Calculated properties

a free-standing (110) film of 6 cation layers cut from tetragonal (P42/nmc) HfO2, indexed on a 3.6 × 3.6 × 5.2 Å cell, with 1 NH3 taken up on each face per 26 Å² cell | r²SCAN+rVV10 (remark: not checked against measurements; it may have no barrier to the lower form; only metastable) | specific surface energy (mean of both faces, relative to the crystal and free NH3 at 0 K): 1.41 J/m2 | ΔE vs. bulk m-phase (P21/c) and free NH<sub>3</sub> at 0 K: 509.6 meV per cation | E − E<sub>min</sub> (E<sub>min</sub>: lowest energy found for this film): 218 meV per cation
free-standing (001) slab of tetragonal (P42/nmc) Hf<sub>0.5</sub>Zr<sub>0.5</sub>O<sub>2</sub> with 6 cation layers, indexed using lattice parameters 3.6, 3.6 and 5.2 Å, Hf planes alternating with Zr planes, 2 additional peroxidic O per 26 Å² on each of the two surfaces | LDA on r²SCAN+rVV10 geometries (remark: not checked against measurements; it may have no barrier to the lower form; only metastable) | specific surface energy (mean of both faces, relative to the crystal and free O2 at 0 K): 1.60 J/m2 | ΔE vs. bulk m-phase (P21/c) and free O<sub>2</sub> at 0 K: 510.6 meV per cation | magnitude of the vacuum-level offset between the two faces: 0.00 eV